DFT-HSE06 gives P21/c-phase HfO2 with 12.5% of cation sites Gd, 6.25% of cation sites Ti and 3.12% of O sites vacant to compensate charge (fully relaxed Hf26Gd4Ti2O62 supercell, one special quasi-random structure) (remark: not checked against measurements) a mean electronic dielectric constant of 4.23.